Simulation summary

a mean-field microkinetic model on RPBE//rev-vdW-DF2 (worse than guessing on published processes) run on ABC-type thermal ALD of Pt on Pt(111) (A = PtF₆, B = HI, C = H₂), doses: 10 Pa for 2 s then 100 Pa for 10 s then 100 Pa for 10 s, with 5 s purges (remark: this model missed its lab check; no growth of Pt; that may be false, as this functional puts deposition too far uphill) finished: net Pt loading per cycle at T = 100 °C = -0.013 atoms/nm²